{"formula": "rhombohedral BaBiSbB2O7", "sg": "R3", "xc": "MACE-MPA-0+D3(BJ) (machine-learned potential)", "remark": "doubtful: the cell and its end members may not have kept one structure", "mixing enthalpy with respect to R32 BaSb2B2O7 and R32 BaBi2B2O7 [meV atom⁻¹]": -0.423}